DFT-PBE gives the (001) surface of trogtalite (cobalt diselenide) (film thickness 11.7 Å) (remark: doubtful) a N(E) within ~0.2 eV of EF of 0.497 states/eV per atom, a spin polarization ratio near the Fermi energy of -22.63 % and a max. atomic spin moment ms of 0.587 μ_B.
DFT-PBE predicts that the (10-10) surface of NbMn (space group R-3m) (film thickness 4.3 Å) (remark: doubtful) has a N(E) within ~0.2 eV of EF of 1.572 states/eV per atom.
DFT-r2SCAN predicts that a (100) film of Fe4Ni (~12 Å thick ({211} of the parent cubic lattice)) has a N(E) within ~0.2 eV of EF of 0.602 states/eV per atom, a spin polarization ratio near the Fermi energy of -56.46 % and a max. atomic spin moment ms of 3.012 μ_B.
WC predicts that a (10-10) film of VP (vanadium phosphide) (film thickness ~8 Å) has a N(E) within ~0.2 eV of EF of 0.914 states/eV per atom.
PBE+D3(BJ) gives HfZrTaSe6 (space group Cm) a N(E) within ~0.2 eV of EF of 0.320 states/eV per atom.
DFT-PBE gives the (110) surface of AgPb (space group Pm-3m) (film thickness 15.5 Å) a N(E) within ~0.2 eV of EF of 0.465 states/eV per atom.
DFT-PBE predicts that the (11-20) surface of ordered Hf0.5Zr0.5C (space group R-3m) (film thickness 8.3 Å) has a N(E) within ~0.2 eV of EF of 0.407 states/eV per atom.
DFT (LDA) gives Janus PtSSe (space group P3m1) (remark: doubtful) a N(E) within ~0.2 eV of EF of 0.165 states/eV per atom.
DFT-PBEsol gives MnZnO2 (space group P-6m2) (remark: not the ground state) a N(E) within ~0.2 eV of EF of 0.162 states/eV per atom, a mean Fermi velocity ⟨vF⟩ of 3.674 10⁵ m/s, a spin polarization ratio near the Fermi energy of 78.22 % and a max. atomic spin moment ms of 4.268 μ_B.
DFT-r2SCAN gives the (110) surface of Ta3Ti (space group Fm-3m) (7.0 Å film) (remark: doubtful) a N(E) within ~0.2 eV of EF of 1.499 states/eV per atom.
DFT-PBEsol predicts that Mg4AlSb (space group R-3m) has a N(E) within ~0.2 eV of EF of 0.239 states/eV per atom.
DFT-PBE predicts that the (100) surface of Au2InSb (space group P21/m) (11.2 Å film) (remark: doubtful) has a N(E) within ~0.2 eV of EF of 0.379 states/eV per atom.
vdW-DF-cx gives the (110) surface of B2 BeNi (film thickness 5.5 Å) a N(E) within ~0.2 eV of EF of 0.420 states/eV per atom.
DFT-r2SCAN gives the (11-20) surface of Zr2CSn MAX phase (space group P63/mmc) (5.1 Å film) a N(E) within ~0.2 eV of EF of 0.552 states/eV per atom.
DFT-PBE predicts that the (10-10) surface of NiPt (space group R-3m) (film thickness 6.3 Å) has a N(E) within ~0.2 eV of EF of 1.680 states/eV per atom, a spin polarization ratio near the Fermi energy of -54.64 % and a max. atomic spin moment ms of 0.871 μ_B.
DFT-PBE predicts that the (11-20) surface of NiCuAl (space group P3m1) (film thickness 6.7 Å) has a N(E) within ~0.2 eV of EF of 0.799 states/eV per atom.